PET-OMAD-S (machine-learned potential) predicts that V4N [Pm-3m] has a longitudinal sound velocity vl (polycrystalline) of 7.001 km/s, a transverse elastic wave velocity in the polycrystal of 2.987 km/s and a ΘD (elastic) of 443.3 K.
SevenNet-l3i5 (machine-learned potential) gives CaMgYZn [F-43m] a longitudinal sound velocity vl (polycrystalline) of 4.159 km/s, a transverse elastic wave velocity in the polycrystal of 2.224 km/s and a ΘD (elastic) of 249.8 K.